| Formula | Symmetry | Case | Functional | Remark | Result |
|---|---|---|---|---|---|
| SnS-structured monolayer GeSe | - | at +2% strain along the armchair axis with the other axis held, uniform polarization reversal at fixed lattice, s is the path length over all atoms | r2SCAN+rVV10 | not checked against measurements | polar displacement of the metals along the armchair axis at s = 0.21 Å 0.53 Å; polar displacement of the metals along the armchair axis at s = 0.43 Å 0.38 Å; polar displacement of the metals along the armchair axis at s = 0.65 Å 0.23 Å; polar displacement of the metals along the armchair axis at s = 0.98 Å 0.04 Å; polar displacement of the metals along the armchair axis at s = 1.28 Å 0.00 Å |
| bare Mo(110) | - | surface Mo atom (bonded to 10 Mo, and to N of the adsorbate; 0.1 Å above the adsorbate-free surface's top heavy atom; one of 2 alike) beside intact adsorbed 1,2,4-triazole, coverage 0.89 per nm² | PBEsol ΔSCF on r2SCAN+rVV10 geometries | its lab check passed, but had no case like this | core-level Mo 3d5/2 binding energy (from the Fermi level, calibrated to one measured line) 227.81 eV; core-level Mo 3d5/2 binding-energy shift (relative to the substrate's own line) -0.09 eV |
| hydroxylated MgO(111) surface with 13.1 bridging OH groups per nm² | - | O atom (in C2F3O2; bonded to C; accepting 2 H bonds from O) of the adsorbed product of the step OH* + CF3COOH → O2CCF3* + H2O, θ = 1.09 nm⁻² | r2SCAN on r2SCAN+rVV10 geometries | the product may have lower forms | Bader charge of O (ground state) -1.19 e |
| isolated Ge⁰–In⁰ atom pair | - | lowest state found, V(r)/(Z_1Z_2e²/4πε_0r) | scalar-relativistic r2SCAN | not checked against measurements; the basis may hold a barely bound electron too tightly | screening function (0.45 Å apart) 0.0643 |
| isolated He⁰–Mo⁰ atom pair | - | zero of energy at infinitely separated atoms, lowest electronic state obtained | scalar-relativistic LDA | not checked against measurements | interaction energy (0.3 Å apart) 760.9 eV; interaction energy (0.35 Å apart) 542.6 eV; interaction energy (0.4 Å apart) 391.8 eV; interaction energy (0.45 Å apart) 285.9 eV; interaction energy (0.5 Å apart) 211.3 eV; interaction energy (0.6 Å apart) 120.2 eV |
| H-elimination step cyclo[C(CHC)CHCHCHCHCH]* → cyclo[C(CHC)CHCCHCHCH]* + H* on an Ru(0001) slab | - | - | r2SCAN+rVV10//rev-vdW-DF2 | not checked against measurements | reaction energy (each species adsorbed separately) 0.29 eV |
| monoclinic HfO2 | P21/c | C on O's site next to Sc on Hf's site, charge +2, at a 3-fold site of O, C1 symmetry, local vibrational mode: the highest of 2, mainly a stretch of O-C | PBEsol at r2SCAN's lattice | its lab check passed, but had no case like this | harmonic wavenumber 1080 cm-1 |
| NiSi₂ (nickel disilicide) | Fm3̄m | randomly placed C atoms on Si sites, Si-site fraction 18%, overall site fraction 12.1/100 | DFT (PBEsol) | the lattice partly rebuilt itself on relaxing; a cell changed shape, which a film might not allow; not fully relaxed | typical distance from C to the nearest C 3.01 Å; typical distance from C to the nearest Ni 1.98 Å; typical distance from C to the nearest Si 1.90 Å; typical distance from Ni to the nearest Ni 2.95 Å; typical distance from Ni to the nearest Si 2.26 Å; typical distance from Si to the nearest Si 2.52 Å |
| O interstitial in amorphous In-Ga-Zn-O (In:Ga:Zn = 3:2:1) | - | averaged over sites, EF = CBM, ½O₂ reference | DD-PBE0 | a learned potential made the glass; not checked against measurements, and a related check on crystals missed | formation energy (charge 0) 0.89 eV; formation energy (charge -2) -1.46 eV |
| the aqueous cleavage of the Mo-O bond of MoO2(OH)-OMoO2OH (a cluster model of MoO3) by HF with H3O⁺ | - | 3 further explicit waters, etchant at 1 mol/L, its parts already together, a path on which the metal first binds the new group | ωB97M-V/SMD//B3LYP-D4 | this method missed its lab check; includes the metal's uptake of water; the metal may hold too few waters; forms with a further bridge, which can be much lower, were left out | electronic energy of the product complex relative to the separated reactants -49.1 kJ/mol |
| Cu2O(100) with 5.6 bridging OH per nm² (a model of copper's native oxide) | - | TiCl4 adsorbed, 1.43 nm² cell | transition-state theory on optB88-vdW//r2SCAN+rVV10 | not checked against measurements; includes a rearrangement of the surface | Arrhenius activation energy of molecular desorption (250 °C) 1.00 eV; log10 of the rate constant of molecular desorption in s⁻¹ (150 °C) 4.6; log10 of the rate constant of molecular desorption in s⁻¹ (250 °C) 6.9; log10 of the rate constant of molecular desorption in s⁻¹ (350 °C) 8.5; log10 of the rate constant of molecular desorption in s⁻¹ (450 °C) 9.5 |
| gas-phase reaction HfCl4(AsH3) → HfCl4 + AsH3 | - | - | ωB97M-V//PBE0-D3(BJ) | not checked against measurements | bond dissociation enthalpy at 298 K 27.9 kJ/mol; Gibbs energy of reaction at 298 K and 1 bar -12 kJ/mol; Gibbs energy of reaction at 500 K and 1 bar -40 kJ/mol; Gibbs energy of reaction at 700 K and 1 bar -68 kJ/mol |
| non-crystalline In–Ga–Zn oxide with [In]:[Ga]:[Zn] = 1:1:4 | - | Ga atom (with a share of the trapped electrons; neighbours O at 1.81, 1.87 and 1.88 Å; nearest metal Ga at 2.71 Å; 1.64 Å from the defect) at an O vacancy (charge 0; the missing O was bonded to 2 Ga and 1 Zn; nearest metals Ga at 1.4 Å, Ga at 1.6 Å, Zn at 1.7 Å, Ga at 3.1 Å and Ga at 3.5 Å) | r2SCAN ΔSCF | not checked against measurements; a learned potential made the glass | core-level Ga 2p binding-energy shift (relative to its element's mean in the defect-free film) -0.22 eV |
| Si(111), with one H on each top Si atom, then modified (added HCl: 2.6 per nm²) | - | recoil ejection of H from the surface, kick along the outward normal to the H atom, which has 1 H-Si bond to the surface and lies 0.70 Å below the highest atom, 1.15 nm² cell at 0 K | RPBE on r2SCAN geometries | the same calculation in r2SCAN missed its lab check on differences between elements' cohesive energies | frozen-atom removal energy (to take neutral H far away with every atom frozen) 3.46 eV |
| tetragonal lead(II) titanate | P4mm | Cu at the Pb position (Cu_{Pb}) | r2SCAN with HSE06 band edges | this method missed its lab check | highest stable charge 1 e; lowest stable charge -1 e |
| association complex formed by WOF₄ and Zn(C₂H₅)₂ in the gas phase before they exchange ligands to yield WO(C₂H₅)F₃ and Zn(C₂H₅)F | - | S = 0 | ωB97M-V//ωB97X-D3(BJ) | not checked against measurements | enthalpy at 298 K relative to the separated reactants -30.0 kJ/mol |